Simulation summary

Si replacing Al near the interface of an amorphous Al$_{2}$O$_{3}$ layer on amorphous SiO$_{2}$, at a depth of 1.7 Å in amorphous Al$_{2}$O$_{3}$ from interface 2, 4-fold coordinated by O / TASK (remark: one site in one model; shallow levels aren't counted; includes a wider rearrangement of the stack) / preferred charge state for a Fermi level at the valence band top of amorphous Al$_{2}$O$_{3}$ 1 e / equilibrium defect charge in the n-type limit, E$_{F}$ = E$_{C}$ of amorphous Al$_{2}$O$_{3}$ -1 e